First-principles data

1. (0001)-oriented AgYTeS surface (R3̄m), terminated by S over Y: r2SCAN+rVV10 vertical relaxation of surface sulfur (negative towards the centre of the slab) 0.13 Å
2. tetragonal YNbO4 (I41/a), (101) surface, ending in YO over O, O, Nb, O, O, Nb, O, O, YO and O: r2SCAN vertical relaxation of surface yttrium (negative towards the centre of the slab) -0.28 Å, vertical relaxation of surface oxygen (negative towards the centre of the slab) 0.10 Å
3. Y2(CN2)3 (C2/m), (100) surface, ending in N over C: r2SCAN vertical relaxation of surface nitrogen (negative towards the centre of the slab) -0.09 Å
4. Ag2VO(P2O7) (P21/c), (011) surface, ending in Ag (out of Ag2O) over half a plane of O, half a plane of O, AgO (out of Ag2O) and O: r2SCAN+U vertical relaxation of surface silver (negative towards the centre of the slab) -0.25 Å
5. (101̄0)-oriented intermetallic YPt₂Sn surface (P6₃/mmc), terminated by half a plane of Sn over YPt₂: r2SCAN vertical relaxation of surface tin (negative towards the centre of the slab) 0.04 Å
6. Co(C4H6N8)(N3)2 (P-1), (01-1) surface, ending in HN3 over CHN3: r2SCAN+rVV10 vertical relaxation of surface nitrogen (negative towards the centre of the slab) -0.07 Å, vertical relaxation of surface hydrogen (negative towards the centre of the slab) 0.10 Å
7. (001)-oriented intermetallic VPd₂ surface (Immm), terminated by Pd over V: r2SCAN vertical relaxation of surface palladium (negative towards the centre of the slab) 0.00 Å
8. thallium vanadium selenide Tl₃VSe₄ (I4̄3m), (100) slab, terminated by 2 Se over Tl₃V: r2SCAN+rVV10 vertical relaxation of surface selenium (negative towards the centre of the slab) -0.04 Å